- In3SbS6 (P21/m), silicon incorporated on the antimony sublattice (Si_Sb), 1 in every 4 substituted: r2SCAN substitution energy 0.5 eV
- spinel nickel orthogermanate, arsenic incorporated on the germanium sublattice (As_Ge), 1 in every 4 substituted: PBEsol+DMFT highest long-lived on-site d-electron moment in the paramagnetic (PM) phase 1.871 μB, largest instantaneous d-shell moment m_inst 1.907 μB